1. Cd2MgZnS2Se2 (Pm): AM05 mh* (harmonic average over directions) 0.326 m₀
2. Hg4Zn2S3Se3 (P3m1): r²SCAN polycrystalline shear modulus in the Voigt-Reuss-Hill approximation 17.08 GPa, VRH Young's modulus 46.60 GPa, C11 75.94 GPa, C12 45.45 GPa, C13 42.27 GPa, C33 107.7 GPa
3. Mg4Cu3In (P4/mmm): PET-OMAD-S (machine-learned potential) (remark: doubtful: it relaxed to a cell whose proportions differ from the given one's by over 8%) ΔHf -0.05 eV/atom
4. HfNi2Si2 (I4/mmm), at 15 GPa: r2SCAN+rVV10 density of states within about 0.2 eV of the Fermi energy 0.494 states/eV per atom
5. hexagonal boron nitride, -0.75% strain applied along the [1-100] axis: GW (G0W0 from r2SCAN) calculated VBM–CBM gap 6.10 eV [observed: unstrained BN (hexagonal, P63/mmc): band gap = 6.5 eV (approximate)]
6. CaPbTi2O6 (Pmm2): LDA (remark: doubtful: it includes the strain energy of another functional's geometry) ΔHf -3.09 eV/atom
7. Ru3Al (Fm-3m): MACE-MPA-0 (machine-learned potential) (remark: without LO-TO splitting) highest phonon wavenumber at q = 0 (without LO–TO splitting) 251 cm⁻¹
8. BSiAsN4 (R3): r²SCAN V/N 12.9 Å3/atom
9. Ta2WB4 (Immm): r2SCAN+SOC ΔHf -0.56 eV/atom
10. W3VCN (Imm2), under biaxial strain of -3% in the (010) plane: r²SCAN (remark: without LO-TO splitting) highest phonon wavenumber at q = 0 (without LO–TO splitting) 823 cm⁻¹
11. In3Al2P2Sb3 (R3m): SevenNet-0 (machine-learned potential) lowest optical phonon frequency at Γ (imaginary shown as negative) 27.45 cm⁻¹
12. InB4N3P2 (Imm2): PBEsol (remark: doubtful) static relative permittivity 14.2